* h-boron nitride, p-type conduction: PBEsol on HSE06 bands DOS effective mass including valley degeneracy at 300 K 7.4 mₑ, 300 K effective density of states of the band 51 ×10¹⁹ per cm³, calculated Seebeck coefficient S at 300 K and 1 × 10¹⁸ cm⁻³ 700 μV/K, modeled maximum power factor at 300 K 160 μW/(cm K²), electronic dielectric constant 3.70, static dielectric constant 5.1
* c-boron phosphide, conduction-band electrons: PBEsol on HSE06 bands (remark: The power factor isn't converged with the carriers' mesh of wavevectors) DOS effective mass including valley degeneracy at 300 K 1.3 mₑ, 300 K effective density of states of the band 3.7 ×10¹⁹ per cm³, calculated Seebeck coefficient S at 300 K and 1 × 10¹⁸ cm⁻³ -460 μV/K, modeled maximum power factor at 300 K 240 μW/(cm K²), electronic dielectric constant 8.30, static dielectric constant 8.4
* B3 aluminum antimonide, p-type conduction: PBEsol on HSE06 bands + spin-orbit coupling DOS effective mass including valley degeneracy at 300 K 0.61 mₑ, 300 K effective density of states of the band 1.2 ×10¹⁹ per cm³, calculated Seebeck coefficient S at 300 K and 1 × 10¹⁸ cm⁻³ 370 μV/K, modeled maximum power factor at 300 K 25 μW/(cm K²), electronic dielectric constant 10.5, static dielectric constant 11.8
* geikielite (magnesium titanate) [R-3], p-type conduction: PBEsol on HSE06 bands + spin-orbit coupling (remark: At their thermal speed the carriers would travel less than 0.5 nm between collisions, so transport in bands, which the calculation assumes, doesn't hold) DOS effective mass including valley degeneracy at 300 K 12 mₑ, 300 K effective density of states of the band 110 ×10¹⁹ per cm³, calculated Seebeck coefficient S at 300 K and 1 × 10¹⁸ cm⁻³ 750 μV/K, modeled maximum power factor at 300 K 11 μW/(cm K²), electronic dielectric constant 4.10, static dielectric constant 18.6
* chalcopyrite CuBSe2, conduction-band electrons: PBEsol on HSE06 bands + spin-orbit coupling DOS effective mass including valley degeneracy at 300 K 0.42 mₑ, 300 K effective density of states of the band 0.67 ×10¹⁹ per cm³, calculated Seebeck coefficient S at 300 K and 1 × 10¹⁸ cm⁻³ -340 μV/K, modeled maximum power factor at 300 K 25 μW/(cm K²), electronic dielectric constant 8.40, static dielectric constant 9.3
* trigonal In1 Si1 Te3 [P-31m], conduction-band electrons: PBEsol on HSE06 bands + spin-orbit coupling DOS effective mass including valley degeneracy at 300 K 1.0 mₑ, 300 K effective density of states of the band 2.6 ×10¹⁹ per cm³, calculated Seebeck coefficient S at 300 K and 1 × 10¹⁸ cm⁻³ -470 μV/K, modeled maximum power factor at 300 K 18 μW/(cm K²), electronic dielectric constant 11.8, static dielectric constant 19.0
* 2H-SnS2 [P-3m1], electrons: PBEsol on HSE06 bands (remark: The power factor isn't converged with the carriers' mesh of wavevectors) DOS effective mass including valley degeneracy at 300 K 1.8 mₑ, 300 K effective density of states of the band 5.8 ×10¹⁹ per cm³, calculated Seebeck coefficient S at 300 K and 1 × 10¹⁸ cm⁻³ -510 μV/K, modeled maximum power factor at 300 K 12 μW/(cm K²), electronic dielectric constant 6.70, static dielectric constant 13.7
* AgAlO2 [P63/mmc], electrons: PBEsol on HSE06 bands DOS effective mass including valley degeneracy at 300 K 0.65 mₑ, 300 K effective density of states of the band 1.3 ×10¹⁹ per cm³, calculated Seebeck coefficient S at 300 K and 1 × 10¹⁸ cm⁻³ -390 μV/K, modeled maximum power factor at 300 K 7.4 μW/(cm K²), electronic dielectric constant 5.10, static dielectric constant 9.7
* InAl3P4 [P-43m], holes: PBEsol on HSE06 bands + spin-orbit coupling DOS effective mass including valley degeneracy at 300 K 1.5 mₑ, 300 K effective density of states of the band 4.8 ×10¹⁹ per cm³, calculated Seebeck coefficient S at 300 K and 1 × 10¹⁸ cm⁻³ 510 μV/K, modeled maximum power factor at 300 K 22 μW/(cm K²), electronic dielectric constant 7.90, static dielectric constant 10.2
* chalcopyrite cadmium germanium phosphide, p-type conduction: PBEsol on HSE06 bands + spin-orbit coupling DOS effective mass including valley degeneracy at 300 K 0.35 mₑ, 300 K effective density of states of the band 0.51 ×10¹⁹ per cm³, calculated Seebeck coefficient S at 300 K and 1 × 10¹⁸ cm⁻³ 320 μV/K, modeled maximum power factor at 300 K 15 μW/(cm K²), electronic dielectric constant 10.2, static dielectric constant 12.6
* beta-gallium telluride, p-type conduction: PBEsol on HSE06 bands + spin-orbit coupling DOS effective mass including valley degeneracy at 300 K 0.32 mₑ, 300 K effective density of states of the band 0.46 ×10¹⁹ per cm³, calculated Seebeck coefficient S at 300 K and 1 × 10¹⁸ cm⁻³ 320 μV/K, modeled maximum power factor at 300 K 11 μW/(cm K²), electronic dielectric constant 8.50, static dielectric constant 10.3
* cubic ceria, p-type conduction: PBEsol on HSE06 bands DOS effective mass including valley degeneracy at 300 K 7.5 mₑ, 300 K effective density of states of the band 51 ×10¹⁹ per cm³, calculated Seebeck coefficient S at 300 K and 1 × 10¹⁸ cm⁻³ 690 μV/K, modeled maximum power factor at 300 K 45 μW/(cm K²), electronic dielectric constant 5.90, static dielectric constant 28.2
* hexagonal delafossite YCuO2, conduction-band electrons: PBEsol on HSE06 bands DOS effective mass including valley degeneracy at 300 K 1.8 mₑ, 300 K effective density of states of the band 5.9 ×10¹⁹ per cm³, calculated Seebeck coefficient S at 300 K and 1 × 10¹⁸ cm⁻³ -510 μV/K, modeled maximum power factor at 300 K 8.7 μW/(cm K²), electronic dielectric constant 4.10, static dielectric constant 10.5
* wurtzite zinc sulfide, p-type conduction: PBEsol on HSE06 bands + spin-orbit coupling DOS effective mass including valley degeneracy at 300 K 1.1 mₑ, 300 K effective density of states of the band 3.0 ×10¹⁹ per cm³, calculated Seebeck coefficient S at 300 K and 1 × 10¹⁸ cm⁻³ 490 μV/K, modeled maximum power factor at 300 K 8.3 μW/(cm K²), electronic dielectric constant 5.20, static dielectric constant 8.3
* monoclinic Ge2 S1 Se1 [P2_1/m], conduction-band electrons: PBEsol on HSE06 bands + spin-orbit coupling DOS effective mass including valley degeneracy at 300 K 2.2 mₑ, 300 K effective density of states of the band 8.1 ×10¹⁹ per cm³, calculated Seebeck coefficient S at 300 K and 1 × 10¹⁸ cm⁻³ -560 μV/K, modeled maximum power factor at 300 K 19 μW/(cm K²), electronic dielectric constant 11.9, static dielectric constant 19.5
* monoclinic hafnium triselenide [P2_1/m], conduction-band electrons: PBEsol on HSE06 bands + spin-orbit coupling DOS effective mass including valley degeneracy at 300 K 1.4 mₑ, 300 K effective density of states of the band 4.3 ×10¹⁹ per cm³, calculated Seebeck coefficient S at 300 K and 1 × 10¹⁸ cm⁻³ -520 μV/K, modeled maximum power factor at 300 K 11 μW/(cm K²), electronic dielectric constant 9.40, static dielectric constant 13.2
* zincblende beryllium selenide [F-43m], p-type conduction: PBEsol on HSE06 bands + spin-orbit coupling DOS effective mass including valley degeneracy at 300 K 0.90 mₑ, 300 K effective density of states of the band 2.2 ×10¹⁹ per cm³, calculated Seebeck coefficient S at 300 K and 1 × 10¹⁸ cm⁻³ 430 μV/K, modeled maximum power factor at 300 K 24 μW/(cm K²), electronic dielectric constant 5.50, static dielectric constant 7.2
* wurtzite cadmium telluride [P6_3mc], conduction-band electrons: PBEsol on HSE06 bands + spin-orbit coupling DOS effective mass including valley degeneracy at 300 K 0.10 mₑ, 300 K effective density of states of the band 0.081 ×10¹⁹ per cm³, calculated Seebeck coefficient S at 300 K and 1 × 10¹⁸ cm⁻³ -200 μV/K, modeled maximum power factor at 300 K 11 μW/(cm K²), electronic dielectric constant 7.30, static dielectric constant 10.3
* tetragonal Ca1 F4 Pd1 [I4/mcm], conduction-band electrons: PBEsol on HSE06 bands (remark: The power factor isn't converged with the carriers' mesh of wavevectors; At their thermal speed the carriers would travel less than 0.5 nm between collisions, so transport in bands, which the calculation assumes, doesn't hold) DOS effective mass including valley degeneracy at 300 K 3.7 mₑ, 300 K effective density of states of the band 18 ×10¹⁹ per cm³, calculated Seebeck coefficient S at 300 K and 1 × 10¹⁸ cm⁻³ -600 μV/K, modeled maximum power factor at 300 K 2.5 μW/(cm K²), electronic dielectric constant 2.60, static dielectric constant 6.5
* cubic Se7 Te1 Zn8 [F-43m], conduction-band electrons: PBEsol on HSE06 bands DOS effective mass including valley degeneracy at 300 K 0.14 mₑ, 300 K effective density of states of the band 0.13 ×10¹⁹ per cm³, calculated Seebeck coefficient S at 300 K and 1 × 10¹⁸ cm⁻³ -210 μV/K, modeled maximum power factor at 300 K 5.6 μW/(cm K²), electronic dielectric constant 6.40, static dielectric constant 9.5
* chalcopyrite ZnSiAs2 [I-42d], holes: PBEsol on HSE06 bands + spin-orbit coupling DOS effective mass including valley degeneracy at 300 K 0.36 mₑ, 300 K effective density of states of the band 0.53 ×10¹⁹ per cm³, calculated Seebeck coefficient S at 300 K and 1 × 10¹⁸ cm⁻³ 320 μV/K, modeled maximum power factor at 300 K 19 μW/(cm K²), electronic dielectric constant 10.9, static dielectric constant 12.5
* zincblende magnesium selenide, conduction-band electrons: PBEsol on HSE06 bands DOS effective mass including valley degeneracy at 300 K 0.21 mₑ, 300 K effective density of states of the band 0.24 ×10¹⁹ per cm³, calculated Seebeck coefficient S at 300 K and 1 × 10¹⁸ cm⁻³ -250 μV/K, modeled maximum power factor at 300 K 3.5 μW/(cm K²), electronic dielectric constant 4.20, static dielectric constant 6.7
* Zn4Te3Se [P-43m], electrons: PBEsol on HSE06 bands + spin-orbit coupling DOS effective mass including valley degeneracy at 300 K 0.14 mₑ, 300 K effective density of states of the band 0.14 ×10¹⁹ per cm³, calculated Seebeck coefficient S at 300 K and 1 × 10¹⁸ cm⁻³ -230 μV/K, modeled maximum power factor at 300 K 9.0 μW/(cm K²), electronic dielectric constant 7.30, static dielectric constant 10.0
* layered hexagonal MgMoN2, conduction-band electrons: PBEsol on HSE06 bands + spin-orbit coupling DOS effective mass including valley degeneracy at 300 K 2.8 mₑ, 300 K effective density of states of the band 12 ×10¹⁹ per cm³, calculated Seebeck coefficient S at 300 K and 1 × 10¹⁸ cm⁻³ -540 μV/K, modeled maximum power factor at 300 K 55 μW/(cm K²), electronic dielectric constant 10.6, static dielectric constant 14.7